Calculated properties

monoclinic ZrO$_2$ (P2$_1$/c, no. 14), P on the O site (PO), at the 4e position with 3 Zr and 1 O nearest neighbours, average bond length 2.21 Å, under the growth conditions giving the lowest formation energy, Δμ(P) = -0.14 eV, Δμ(O) = -4.13 eV vs. the elemental references by r2SCAN with HSE06 band edges (remark: an unsure finite-size correction; not checked against measurements) -> defect formation energy ΔH$_D$,q (q = +7, E$_F$ = E$_V$) -14.56 eV
Ga$_7$AlAs$_8$ (F-43m, no. 216), Li in an interstitial position (Li$_{\mathrm{i}}$), ordered phase of the alloy, optimal growth conditions for incorporation, Li chemical potential -0.87 eV relative to its elemental reference by r2SCAN with HSE06 band edges (remark: a lower state may be missing; not checked against measurements) -> defect formation energy ΔH$_D$,q (q = +1, E$_F$ = E$_V$) -0.29 eV, defect formation enthalpy with the Fermi energy at midgap 0.45 eV
MgZn3Se4 (P-43m), B on Zn's site, an ordered alloy, in the growth that favours it most, with chemical potentials relative to the elements of -0.17 eV for B and -1.4 eV for Zn by r2SCAN with HSE06 band edges (remark: not checked against measurements) -> defect formation energy ΔH$_D$,q (q = +1, E$_F$ = E$_V$) 0.05 eV, defect formation energy ΔH$_D$,q (q = -1, E$_F$ = E$_V$) 5.24 eV, defect formation energy ΔH$_D$,q (q = -2, E$_F$ = E$_V$) 8.74 eV, defect formation enthalpy with the Fermi energy at midgap 1.37 eV
ferroelectric LiNbO3 (R3c), Sc on Li's site, in the growth that favours it most, with chemical potentials relative to the elements of -4.38 eV for Sc and -1.75 eV for Li by r2SCAN with HSE06 band edges (remark: not checked against measurements) -> defect formation energy ΔH$_D$,q (q = +2, E$_F$ = E$_V$) -7.41 eV, defect formation enthalpy with the Fermi energy at midgap -2.38 eV
GeSi3 (P-4m2), interstitial Pt, an ordered alloy, in the growth that favours it most, with chemical potentials relative to the elements of -1.38 eV for Pt by r2SCAN with HSE06 band edges (remark: a lower state may be missing; the defect may not keep this charge in a larger cell; not checked against measurements) -> defect formation energy ΔH$_D$,q (q = -1, E$_F$ = E$_V$) 3.94 eV
MgZnSe2 (P-4m2), Re on Zn's site, an ordered alloy, with chemical potentials relative to the elements of 0 eV for Re and 0 eV for Zn by r2SCAN+rVV10 with HSE06 band edges (remark: an unsure finite-size correction; not checked against measurements) -> defect formation energy ΔH$_D$,q (q = +3, E$_F$ = E$_V$) 2.10 eV
Al8SbAs7 (F-43m), Pd on Al's site, an ordered alloy, on the 16e site with 3 As + 1 Sb neighbours at a mean 2.49 Å, in the growth that favours it most, with chemical potentials relative to the elements of -1.31 eV for Pd and -0.54 eV for Al by r2SCAN with HSE06 band edges (remark: the defect may not keep this charge in a larger cell; not checked against measurements) -> defect formation energy ΔH$_D$,q (q = +2, E$_F$ = E$_V$) 3.09 eV
GaAl$_7$N$_8$ (Cm, no. 8), Sr on the Ga site (SrGa), ordered alloy, at the chemical-potential limit that minimizes the defect formation energy, μ_Sr = -1.28 eV and μ_Ga = -0.27 eV referenced to the elements by r2SCAN with HSE06 band edges (remark: not converged with the cell's size; not checked against measurements) -> defect formation energy ΔH$_D$,q (q = -1, E$_F$ = E$_V$) 6.83 eV, defect formation enthalpy with the Fermi energy at midgap 4.22 eV
HfZrO$_4$ (P-1, no. 2), Au in an interstitial position (Au$_{\mathrm{i}}$), ordered phase of the alloy, optimal growth conditions for incorporation, Au chemical potential 0 eV relative to its elemental reference by r2SCAN with HSE06 band edges (remark: a lower state may be missing; not checked against measurements) -> defect formation energy ΔH$_D$,q (q = +2, E$_F$ = E$_V$) 0.68 eV, defect formation energy ΔH$_D$,q (q = +1, E$_F$ = E$_V$) 2.75 eV, defect formation energy ΔH$_D$,q (q = 0, E$_F$ = E$_V$) 6.62 eV, defect formation energy ΔH$_D$,q (q = -1, E$_F$ = E$_V$) 10.04 eV, defect formation enthalpy with the Fermi energy at midgap 5.44 eV
As$_2$Se$_3$ (C2/m, no. 12), Sr on the As site (SrAs), 4i site, CN = 3 (Se), d$_{avg}$ = 2.47 Å, optimal growth limit for incorporation, with μ_Sr − μ_Sr(elemental) = -4.83 eV and μ_As − μ_As(elemental) = -0.31 eV by r2SCAN+rVV10 with HSE06 band edges + a hydrogenic model with r2SCAN's band mass (remark: not checked against measurements) -> defect formation energy ΔH$_D$,q (q = 0, E$_F$ = E$_V$) 1.13 eV
ZrSiO$_4$ (I4$_1$/amd, no. 141), S on the O site (SO), at the chemical-potential limit giving the lowest formation energy, Δμ(S) = -0.29 eV, Δμ(O) = -3.34 eV (elemental references) by r2SCAN with HSE06 band edges (remark: not checked against measurements) -> defect formation energy ΔH$_D$,q (q = +3, E$_F$ = E$_V$) -1.73 eV, defect formation energy ΔH$_D$,q (q = +2, E$_F$ = E$_V$) -0.89 eV, defect formation energy ΔH$_D$,q (q = +1, E$_F$ = E$_V$) 0.86 eV, defect formation energy ΔH$_D$,q (q = 0, E$_F$ = E$_V$) 2.50 eV, defect formation enthalpy with the Fermi energy at midgap 2.50 eV
rhombohedral MoS$_2$, Pd in an interstitial position (Pd$_{\mathrm{i}}$), under the most favourable growth conditions for the dopant, Δμ_Pd = -0.01 eV relative to the elemental phase by r2SCAN+rVV10 with HSE06 band edges (remark: a lower state may be missing; the defect may not keep this charge in a larger cell; not checked against measurements) -> defect formation energy ΔH$_D$,q (q = +2, E$_F$ = E$_V$) 1.92 eV
InAl$_7$N$_8$ (Cm, no. 8), Cr in an interstitial position (Cr$_{\mathrm{i}}$), ordered alloy phase, element-referenced chromium chemical potential: -1.55 eV by r2SCAN with HSE06 band edges (remark: a lower state may be missing; an unsure finite-size correction; not checked against measurements) -> defect formation energy ΔH$_D$,q (q = +4, E$_F$ = E$_V$) -0.10 eV
InAl$_3$As$_4$ (P-43m, no. 215), W on the In site (WIn), ordered alloy, at the chemical-potential limit that minimizes the defect formation energy, μ_W = 0 eV and μ_In = -0.62 eV referenced to the elements by r2SCAN with HSE06 band edges (remark: not checked against measurements) -> defect formation energy ΔH$_D$,q (q = +3, E$_F$ = E$_V$) 2.19 eV, defect formation energy ΔH$_D$,q (q = +2, E$_F$ = E$_V$) 1.82 eV, defect formation energy ΔH$_D$,q (q = +1, E$_F$ = E$_V$) 1.74 eV, defect formation energy ΔH$_D$,q (q = 0, E$_F$ = E$_V$) 3.12 eV, defect formation energy ΔH$_D$,q (q = -1, E$_F$ = E$_V$) 5.08 eV, defect formation energy ΔH$_D$,q (q = -2, E$_F$ = E$_V$) 7.50 eV
BiSbTe3 (P2/m), Ag on Bi's site, an ordered alloy, in the growth that favours it most, with chemical potentials relative to the elements of -0.12 eV for Ag and -0.67 eV for Bi by r2SCAN+rVV10 with HSE06 band edges + a hydrogenic model with r2SCAN's band mass (remark: an unsure finite-size correction; not checked against measurements) -> defect formation energy ΔH$_D$,q (q = 0, E$_F$ = E$_V$) 0.61 eV, defect formation energy ΔH$_D$,q (q = -1, E$_F$ = E$_V$) 0.61 eV
MgZnO$_2$ (Pmc2$_1$, no. 26), Sb on the Zn site (SbZn), ordered alloy, at the chemical-potential limit that minimizes the defect formation energy, μ_Sb = 0 eV and μ_Zn = -0.81 eV referenced to the elements by r2SCAN with HSE06 band edges (remark: the host itself is unstable; the chemical potentials are unsure; an unsure finite-size correction; not checked against measurements) -> defect formation energy ΔH$_D$,q (q = +3, E$_F$ = E$_V$) -4.27 eV, defect formation energy ΔH$_D$,q (q = +2, E$_F$ = E$_V$) -2.45 eV
1T-HfS$_2$, Re on the Hf site (ReHf), Δμ_Re = 0 eV, Δμ_Hf = 0 eV, relative to the elemental phases by r2SCAN+rVV10 with HSE06 band edges (remark: not checked against measurements) -> defect formation energy ΔH$_D$,q (q = +2, E$_F$ = E$_V$) 4.61 eV, defect formation energy ΔH$_D$,q (q = +1, E$_F$ = E$_V$) 4.69 eV, defect formation energy ΔH$_D$,q (q = 0, E$_F$ = E$_V$) 4.87 eV, defect formation energy ΔH$_D$,q (q = -1, E$_F$ = E$_V$) 6.36 eV, defect formation energy ΔH$_D$,q (q = -2, E$_F$ = E$_V$) 8.03 eV, defect formation enthalpy with the Fermi energy at midgap 4.87 eV
GaAlSb$_2$ (P-4m2, no. 115), Mg on the Al site (MgAl), ordered alloy, at the chemical-potential limit that minimizes the defect formation energy, μ_Mg = -0.82 eV and μ_Al = -0.48 eV referenced to the elements by r2SCAN+rVV10 with HSE06 band edges (remark: not checked against measurements) -> defect formation energy ΔH$_D$,q (q = -1, E$_F$ = E$_V$) 1.01 eV, defect formation enthalpy with the Fermi energy at midgap 0.46 eV
monoclinic Ga$_2$O$_3$, Sr on the Ga site (SrGa), Wyckoff position 4i, 6-fold coordinated by O at 2.00 Å on average, Δμ$_i$ = 0 for all elements (elemental references) by HSE06 hybrid DFT (remark: not checked against measurements) -> defect formation energy ΔH$_D$,q (q = +1, E$_F$ = E$_V$) 1.76 eV
luzonite Ga$_3$AlAs$_4$ (P-43m, no. 215), Mn on the Al site (MnAl), ordered structure, atoms exchanged with the bulk elements by HSE06 hybrid DFT (remark: not converged with the cell's size; a hybrid suits this metal reservoir poorly; not checked against measurements) -> defect formation energy ΔH$_D$,q (q = 0, E$_F$ = E$_V$) 1.12 eV
hexagonal GeO$_2$, Au on the Ge site (AuGe), at the chemical-potential limit giving the lowest formation energy, Δμ(Au) = 0 eV, Δμ(Ge) = -3.08 eV (elemental references) by r2SCAN with HSE06 band edges (remark: an unsure finite-size correction; not checked against measurements) -> defect formation energy ΔH$_D$,q (q = -3, E$_F$ = E$_V$) 17.57 eV
In$_3$AlAs$_4$ (P-43m, no. 215), Sr on the Al site (SrAl), ordered alloy, at the chemical-potential limit that minimizes the defect formation energy, μ_Sr = -2.61 eV and μ_Al = -1.1 eV referenced to the elements by r2SCAN+rVV10 with HSE06 band edges + a polaron self-interaction correction (remark: not converged with the cell's size; not checked against measurements) -> defect formation energy ΔH$_D$,q (q = 0, E$_F$ = E$_V$) 2.31 eV
rhombohedral BaTiO$_3$, Zn in an interstitial position (Zn$_{\mathrm{i}}$), under the most favourable growth conditions for the dopant, Δμ_Zn = 0 eV relative to the elemental phase by r2SCAN with HSE06 band edges (remark: a lower state may be missing; not checked against measurements) -> defect formation energy ΔH$_D$,q (q = +2, E$_F$ = E$_V$) -1.76 eV, defect formation energy ΔH$_D$,q (q = +1, E$_F$ = E$_V$) 1.78 eV, defect formation enthalpy with the Fermi energy at midgap 2.20 eV
GaAl$_3$P$_4$ (P-43m, no. 215), Ni on the Al site (NiAl), ordered alloy, at the chemical-potential limit that minimizes the defect formation energy, μ_Ni = -0.66 eV and μ_Al = -1.19 eV referenced to the elements by r2SCAN with HSE06 band edges (remark: the defect may not keep this charge in a larger cell; not checked against measurements) -> defect formation energy ΔH$_D$,q (q = +3, E$_F$ = E$_V$) 2.81 eV, defect formation energy ΔH$_D$,q (q = +2, E$_F$ = E$_V$) 2.15 eV